DFT results

[r2SCAN] LiMoC2(11-20) slab (space group R-3m, no. 166), 7.7 Å film (remark: doubtful): surface energy = 0.55 J/m²
[r2SCAN] Bi2O2IBr (space group Pmn21): mean atomic volume = 24.5 Å3/atom
[PBEsol] MgSiO3 (space group C2/m), (100) surface, 20.7 Å film: calculated E_gap = 3.28 eV; vs expt.: bulk MgSiO3 (enstatite, Pbca): band gap = 8.8 eV (300 K, normal-incidence specular reflectance)
[PET-OMat-S (machine-learned potential)] ordered W0.5Mo0.5Te2 (space group P-6m2, no. 187), indium at the molybdenum position, 1 in 4 (remark: doubtful: it includes the strain energy of another functional's geometry): substitution energy E_sub = 2.53 eV
[LDA] Hf2Zr2SnS10 (space group P-3m1, no. 164), neutral tin-on-zirconium antisite defect, 45-atom cell, from the pure elements (remark: doubtful: it includes the strain energy of another functional's geometry): E_form = 4.34 eV
[PBEsol] Ga3P2As (space group P3m1, no. 156), sulfur at the phosphorus position (site 2 of 2), 1 in 8: lattice parameter a = 3.923 Å, cell parameter along the c axis = 9.533 Å, mean dopant–neighbour distance over the 4 closest atoms = 2.462 Å, volumetric strain based on volume per atom = 1.292 %
[SevenNet-l3i5 (machine-learned potential)] MnP-type platinum silicide(001) slab, 6.0 Å film: surface energy = 1.25 J/m²
[PBE] LiNbWO6 (space group R3, no. 146): lattice parameter a = 5.253 Å, cell parameter along the c axis = 13.73 Å
[r2SCAN] yttrium hexaboride (YB6) (space group Pm-3m, no. 221), lanthanum at the yttrium position, 1 in 8: substitution energy E_sub = -1.11 eV
[r2SCAN] GeSi3O8 (space group P2/m): mean atomic volume = 8.2 Å3/atom
[PET-OMat-S (machine-learned potential)] alpha-silicon nitride, boron at the silicon position (site 2 of 2), 1 in 12: substitution energy E_sub = 2.06 eV
[PET-OMat-S (machine-learned potential)] Fe2CoPd (space group P4/mmm, no. 123): bulk modulus B0 = 170 GPa
[HSEsol] tetragonal bismuth oxyiodide: calculated E_gap = 2.21 eV; vs expt.: band gap = 1.89 eV (matlockite (PbFCl type), single crystal, indirect)
[rev-vdW-DF2] TiSn2Se6 (space group P-3m1, no. 164), neutral interstitial fluorine, 36-atom cell, from the pure elements (remark: doubtful: it includes the strain energy of another functional's geometry): E_form = -1.47 eV
[LDA] ordered ZnSi0.5Ge0.5P2 (space group I-4, no. 82): conduction-band effective mass = 0.46 m_e
[r2SCAN] TiTaSi4 (space group C2, no. 5), tungsten at the titanium position, 1 in 5: density of states N(E) averaged over approximately EF ± 0.4 eV = 0.385 states/eV per atom
[SevenNet-0 (machine-learned potential)] YSc4AlInN7 (space group Cm, no. 8): mean atomic volume = 11.8 Å3/atom
[r2SCAN] beta-tin nitride(0001) slab, 8.7 Å film: electron affinity (EA) = 5.58 eV
[PBE] NiCuAl2 (space group P4/mmm), (110) surface, 4.1 Å film: workfunction = 4.68 eV
[PBE] ordered Zr0.5Ti0.5N (space group R-3m, no. 166), neutral interstitial hydrogen, 32-atom cell: maximum host-atom displacement = 0.125 Å
[PET-OMAD-S+D3(BJ) (machine-learned potential)] InGaAlN3 (space group P21, no. 4): mean atomic volume = 12.0 Å3/atom
[PBEsol] Co2FeSi (space group Fm-3m), (110) surface, 5.9 Å film: workfunction = 4.94 eV
[optB88-vdW] epsilon-iron monosilicide(001) slab (space group P213, no. 198), 8.8 Å film (remark: doubtful: it includes the strain energy of another functional's geometry): surface energy = 2.48 J/m²
[MS2] ordered Sn1.5GeSi0.5N4 (space group Imm2, no. 44): calculated largest gap near EF = 1.145 eV, calculated electronic gap between occupied and empty levels = 1.145 eV